- polar orthorhombic (Pca21) Hf0.5Zr0.5O2, (111) film at -1% biaxial strain, one quasi-random Hf16Zr16O64 cell, uniform polarization reversal through the tetragonal structure: HSE06 on r2SCAN+rVV10 geometries theoretical band gap (at the transition state) 6.07 eV